Simulation summary

1. tetragonal Ba3IrO6 (I4/m): DFT (r2SCAN) (remark: the magnetic order is undecided) largest atomic moment 1.16 μB, magnetisation 0.00 T, lead of parallel spins over the best other order -27 meV per magnetic atom
2. monoclinic BaNiInO4 (P2/m): r2SCAN+U largest atomic moment 0.87 μB, magnetisation 0.00 T, lead of parallel spins over the best other order -2 meV per magnetic atom
3. Cr6Ru (P21/m): DFT (r2SCAN) largest atomic moment 2.62 μB, magnetisation 0.00 T, size of the spin polarisation at Fermi level 0.00 %, lead of parallel spins over the best other order -301 meV per magnetic atom
4. Ti2SeS2 (Cmc21): r2SCAN+rVV10 (remark: the magnetic order is undecided) largest atomic moment 0.41 μB, magnetisation 0.00 T, size of the spin polarisation at Fermi level 0.00 %, lead of parallel spins over the best other order -2 meV per magnetic atom
5. tetragonal Fe2Ga2Ge3 (P4/nmm): DFT (r2SCAN) largest atomic moment 2.28 μB, magnetisation 0.00 T, size of the spin polarisation at Fermi level 0.00 %, lead of parallel spins over the best other order -158 meV per magnetic atom
6. rhombohedral HfMn3Co3Ni (R-3m): OFR2 largest atomic moment 3.31 μB, magnetisation 1.63 T, size of the spin polarisation at Fermi level 62 %, lead of parallel spins over the best other order 92 meV per magnetic atom
7. monoclinic Cu3SiO5 (Pc): DFT (r2SCAN) largest atomic moment 0.61 μB, magnetisation 0.00 T, lead of parallel spins over the best other order -57 meV per magnetic atom
8. triclinic Sc4MgSi2 (P-1): DFT (r2SCAN) (remark: the magnetic order is undecided) largest atomic moment 0.23 μB, magnetisation 0.00 T, size of the spin polarisation at Fermi level 0.00 %, lead of parallel spins over the best other order -1 meV per magnetic atom
9. InTi3N3 (P63/mmc): DFT (r2SCAN) (remark: the magnetic order is undecided) largest atomic moment 0.20 μB, magnetisation 0.00 T, size of the spin polarisation at Fermi level 0.00 %, lead of parallel spins over the best other order -1 meV per magnetic atom
10. monoclinic Co2IrSn (P21/m): DFT (r2SCAN) largest atomic moment 1.99 μB, magnetisation 0.00 T, size of the spin polarisation at Fermi level 0.00 %, lead of parallel spins over the best other order -9 meV per magnetic atom
11. tetragonal AlTiS3 (I41/amd): r2SCAN+U+rVV10 largest atomic moment 0.79 μB, magnetisation 0.00 T, lead of parallel spins over the best other order -12 meV per magnetic atom
12. monoclinic LiMnMoO4F (Cc): r2SCAN+U largest atomic moment 4.18 μB, magnetisation 0.00 T, lead of parallel spins over the best other order -17 meV per magnetic atom
13. NaV3O6 (P63/m): DFT (r2SCAN) largest atomic moment 1.11 μB, magnetisation 0.44 T, size of the spin polarisation at Fermi level 100 %, lead of parallel spins over the best other order 46 meV per magnetic atom
14. monoclinic Nb3V2Ge (C2/c): DFT (r2SCAN) largest atomic moment 0.15 μB, magnetisation 0.00 T, size of the spin polarisation at Fermi level 0.00 %
15. Bi25FeO40 (P23): r2SCAN+U (remark: the magnetic order is undecided) largest atomic moment 3.77 μB, magnetisation 0.05 T, lead of parallel spins over the best other order 0.0 meV per magnetic atom
16. tetragonal V12Fe5B2 (P4/mbm): DFT (r2SCAN) (remark: the magnetic order is undecided) largest atomic moment 2.55 μB, magnetisation 0.29 T, size of the spin polarisation at Fermi level 4 %